{"formula": "monoclinic HgWO4 (mercury tungstate)", "sg": "C2/c, No. 15", "xc": "r2SCAN", "calculated E_gap [eV]": 2.7}
{"formula": "cubic Ba3Se2F2", "sg": "I2_13, No. 199", "xc": "r2SCAN+rVV10", "calculated Eg^dir [eV]": 2.38}
{"formula": "γ-zirconium monohydride", "sg": "P4_2/mmc, No. 131", "case": "(112) slab", "xc": "r2SCAN+rVV10", "vacuum work function [eV]": 3.0}
{"formula": "2.5 nm HfO2 film on 0.5 nm SiO2 with a top electrode of TaC, 3 N in the oxygen atomic layer and 4 Nb in the contact layer", "xc": "PBE", "interfacial separation energy [J/m²]": 6.45}
{"formula": "hexagonal BaNiP", "sg": "P6_3/mmc, No. 194", "case": "(10-11) slab, NSP calculation", "xc": "PBE", "surface energy [J/m²]": 0.8}
{"formula": "monoclinic ordered Mg0.5Cd0.5F2", "sg": "P2/c, No. 13", "xc": "r2SCAN", "calculated Eg^dir [eV]": 5.32}
{"formula": "GaAs grown in a hydrogen ambient (10^−1.5 bar, 1000 °C, anion share 0.94) with Zn at a doping level of 10^17.9 cm⁻³ and given a post-growth anneal at 425 °C", "xc": "Our DFT code (r2SCAN)", "base-10 logarithm of the hole concentration per cm³": 17.81, "base-10 logarithm of the compensating charge per cubic centimeter": 16.66, "base-10 logarithm of the equilibrium solubility in cm⁻³": 20.55, "dopant chemical potential relative to saturation [eV]": -1.27}
{"formula": "contact with 3 atomic layers of MgS sandwiched between Ti and GaAs(110)", "xc": "Our DFT code (LDA)", "n-type Schottky barrier height [eV]": 1.27, "interfacial separation energy [J/m²]": 1.50}
{"formula": "Cu: the Cu(100) surface with 1 Cu and 2 Si added, structure e93d46", "xc": "Our DFT code (PBEsol)", "E − E_initial [eV]": -0.12}
{"formula": "H3CO–Si–NH–Si(O)(O)–H surface dimer under −1% strain", "xc": "PBE", "steric and strain contribution to the energy [eV per dimer]": 0.58, "ionization energy [eV]": 3.62}
{"formula": "orthorhombic TlBaPbF5", "sg": "Ama2, No. 40", "xc": "r2SCAN", "heat of formation [eV/atom]": -3.0}
{"formula": "monoclinic NpO3F", "sg": "Cm, No. 8", "xc": "r2SCAN+rVV10", "heat of formation [eV/atom]": -2.7}
{"formula": "tetragonal HfTi4Te4", "sg": "I4/m, No. 87", "xc": "r2SCAN", "calculated E_gap [eV]": 0.0}
{"formula": "tetragonal Na3MgSbS", "sg": "P4/nmm, No. 129", "xc": "HSE06", "calculated E_gap [eV]": 1.8}
{"formula": "orthorhombic Sr2CuNiN2", "sg": "Pmmm, No. 47", "case": "(011) slab, NSP calculation", "xc": "r2SCAN", "surface energy [J/m²]": 1.1}
{"formula": "Ba5Al4SnO13", "sg": "P63/mmc", "xc": "r2SCAN", "volume [Å3/atom]": 14}
{"formula": "three-coordinate oxygen vacancy neighboring titanium and scandium in the polar HfO2 polymorph at a relative chemical potential Δμ(O) of −4.5 eV", "xc": "HSE06", "remark": "Fermi level 2 eV below the conduction edge", "ΔE_form [eV]": 1.56}
{"formula": "orthorhombic NdPtSn", "sg": "Pnma, No. 62", "xc": "r2SCAN", "density [g cm⁻³]": 10.93, "decomposition energy ΔEd (compound minus competing phases) [meV atom⁻¹]": -118, "electronic density of states at the Fermi level N(EF) [per eV per atom]": 0.50}
{"formula": "orthorhombic TiOBr2 (titanyl bromide)", "sg": "Imm2, No. 44", "xc": "HSE06", "calculated Eg^dir [eV]": 2.71}
{"formula": "tetragonal NpGa2Si", "sg": "P4/mmm, No. 123", "xc": "r2SCAN", "volume [Å3/atom]": 19}
{"formula": "tetragonal Ti5N4", "sg": "I4/mmm, No. 139", "xc": "r2SCAN", "volume [Å3/atom]": 10}
{"formula": "U2SiSb", "sg": "C2/m", "xc": "r2SCAN", "electronic density of states at the Fermi level N(EF) [per eV per atom]": 0.33}
{"formula": "Cl|Si2Ge2Si2|NC at +1.5% strain with 16×10¹² holes per cm²", "xc": "VASP (PBE, rigid bands)", "electric-field-induced band gap shift [meV]": -117, "gate bias (VG) [V]": -1.95, "capacitance-equivalent thickness t_CET [nm]": 1.71}
{"formula": "ZrTeSe", "sg": "C2/m", "case": "(100) surface", "xc": "r2SCAN+rVV10", "surface energy [J/m²]": 0.2}
{"formula": "trigonal Cs3LaAsO3(AsO4)", "sg": "P3m1, No. 156", "xc": "r2SCAN", "volume [Å3/atom]": 21}
{"formula": "cristobalite-like germanium diselenide", "sg": "I-42d, No. 122", "xc": "r2SCAN+rVV10", "density [g cm⁻³]": 4.73, "decomposition energy ΔEd (compound minus competing phases) [meV atom⁻¹]": -38, "cohesive energy per atom [eV/atom]": 3.46, "lab value": "GeSe2 (amorphous): density 4.22 g/cm³; GeSe2 (phase not stated): cohesive energy 3.14 eV per atom (heats of formation)"}
{"formula": "tetragonal LuOI (lutetium oxyiodide)", "sg": "P4/nmm, No. 129", "xc": "HSE06", "calculated Eg^dir [eV]": 4.60}
{"formula": "Ca/ZnS(3 ML)/Si(110)", "xc": "PBEsol", "log10 of the mid-gap state density [per eV and cm²]": 13.09}
{"formula": "Sr3(BO3)As", "sg": "P63/mmc", "xc": "r2SCAN", "total magnetic moment per atom [μB/atom]": 0.0}
{"formula": "hexagonal KSnP", "sg": "P6_3mc, No. 186", "case": "(10-10) slab", "xc": "r2SCAN+rVV10", "vacuum work function [eV]": 3.0}
{"formula": "tetragonal ordered MgTe0.75Se0.25", "sg": "P-4m2, No. 115", "xc": "derived from our DFT code (HSE06), and from the study of doping limits (r2SCAN+rVV10, against HSE06's band edges)", "energy span from the hole-doping limit to the electron-doping limit [eV]": 3.11}
{"formula": "Y2CoGe2", "sg": "C2/m", "case": "(20-1) surface", "xc": "PET-MAD", "MLIP transition-state energy for NH3 dissociation on MLIP-relaxed structures [eV]": -0.41, "machine learning force field (MLFF) energy of nondissociative NH3 adsorption at MLFF-relaxed geometries [eV]": -1.12, "MLIP energy of adjacent coadsorbed NH3 fragments (MLIP-relaxed structures) [eV]": -1.14}